Task: estimate the DFT-r2SCAN result for the (130) surface of Re3BC (Cmcm).
Answer: E$_{surf}$ 1.70 J m⁻²

Q: What does DFT-PBEsol give for Cr$_3$Ir$_2$Au$_2$(001) (#139)?
A: The E$_{surf}$ is 1.07 J m⁻².

Task: estimate the DFT-r2SCAN result for ScSF(101) (#131) (remark: may be polar).
Answer: E$_{surf}$ 1.01 J m⁻²

Q: What does DFT-r2SCAN give for AgCd$_{26}$Se$_{26}$At(10$\bar{1}$1) (#160)?
A: The E$_{surf}$ is 0.50 J m⁻².

Q: What does DFT-r2SCAN give for the (101) surface of BaBr2F8 (I-4) (remark: may be polar)?
A: The E$_{surf}$ is 0.34 J m⁻².

Task: estimate the r²SCAN+rVV10 result for ordered FeAs$_{0.5}$P$_{1.5}$(001) (#6) (without spin polarization).
Answer: E$_{surf}$ 1.85 J m⁻²

Task: estimate the r²SCAN+rVV10 result for the (001) surface of Li3CuO3 (P42/mnm).
Answer: E$_{surf}$ 0.87 J m⁻²

Task: estimate the DFT-r2SCAN result for Na$_2$CuSbSe$_4$(101) (#82) (remark: perhaps lowered by a distortion).
Answer: E$_{surf}$ 0.31 J m⁻²